{"formula": "Cr4Hf2Ge5", "sg": "Ibam", "case": "neutral Cr-on-Hf antisite, 44-atom cell", "xc": "r2SCAN", "remark": "doubtful", "density of states within about 0.4 eV of the Fermi energy [states/eV per atom]": 0.631, "spin polarization ratio near the Fermi energy [%]": 19.11, "net spin magnetisation per cell [Bohr magnetons]": 21.81, "maximum local spin moment [Bohr magnetons]": 3.236}
{"formula": "monoclinic GaNi₄Ta", "sg": "C2/m, No. 12", "xc": "HSE06", "remark": "doubtful: it includes the strain energy of another functional's geometry", "formation enthalpy [eV/atom]": -0.28}
{"formula": "rhombohedral InZn₂AgSc₄", "sg": "R3̄m, No. 166", "case": "Sn dopant on a Zn site, 1 in every 8 substituted", "xc": "PBEsol", "density of states within about 0.4 eV of the Fermi energy [states/eV per atom]": 0.849}
{"formula": "tetragonal Al₂MnTi", "sg": "P4/mmm, No. 123", "case": "(110) slab, d_slab = 5.9 Å", "xc": "SOGGA", "remark": "doubtful", "electron work function [eV]": 4.23}
{"formula": "tetragonal IrSrGe₃", "sg": "I4mm, No. 107", "case": "(100) slab, d_slab = 8.9 Å", "xc": "r2SCAN", "electron work function [eV]": 3.97}
{"formula": "tetragonal V₇Si", "sg": "I4/mmm, No. 139", "case": "(100) slab, d_slab = 4.2 Å", "xc": "PBEsol", "density of states within about 0.2 eV of the Fermi energy [states/eV per atom]": 1.167}
{"formula": "RhNi5In3Sn3", "sg": "Pmm2", "case": "Ga substituting for Sn (next to 3 In, 4 Ni and 2 Rh), 1 in 6", "xc": "optB88-vdW", "density of states within about 0.4 eV of the Fermi energy [states/eV per atom]": 0.493}
{"formula": "tetragonal Al₂NiRu₂", "sg": "I4mm, No. 107", "case": "(110) slab, d_slab = 6.2 Å", "xc": "r2SCAN", "electron work function [eV]": 4.86}
{"formula": "tetragonal Al₂Au₂Y", "sg": "I4/mmm, No. 139", "case": "neutral Y vacancy, 25 atoms/cell", "xc": "PBEsol", "density of states within about 0.4 eV of the Fermi energy [states/eV per atom]": 0.493}
{"formula": "orthorhombic MgSr₂P₂", "sg": "Cmc2₁, No. 36", "xc": "LDA", "remark": "doubtful: it includes the strain energy of another functional's geometry", "formation enthalpy [eV/atom]": -1.13}
{"formula": "Ti2TaMoC3", "sg": "P-1", "xc": "r2SCAN", "density of states within about 0.4 eV of the Fermi energy [states/eV per atom]": 0.416, "mixing enthalpy with respect to C2/m Ti₂Ta₂C₃ and C2/m Ti₂Mo₂C₃ [meV atom⁻¹]": 6.867}
{"formula": "trigonal AgYSe₂", "sg": "P3m1, No. 156", "xc": "r2SCAN", "atomic volume [Å³ per atom]": 26.4}
{"formula": "tetragonal ScGeTaO₆", "sg": "P4₂nm, No. 102", "case": "Pb dopant on a Sc site, 1 in every 4 substituted", "xc": "r2SCAN", "computed largest spacing between adjacent energy levels near the Fermi level [eV]": 1.192, "computed energy separation between the highest filled and lowest empty states [eV]": 0.000}
{"formula": "tetragonal Ag₃Te", "sg": "I4/mmm, No. 139", "case": "(100) slab, d_slab = 4.3 Å", "xc": "PBEsol", "surface energy [J m-2]": 0.67}
{"formula": "tetragonal Zn₄AuPd₃", "sg": "P4/mmm, No. 123", "case": "(110) slab, d_slab = 4.1 Å", "xc": "vdW-DF2", "computed bandgap energy [eV]": 0.00}
{"formula": "Cs2LiAgBrCl3", "sg": "Pmm2", "xc": "HSE06", "computed bandgap energy [eV]": 3.68}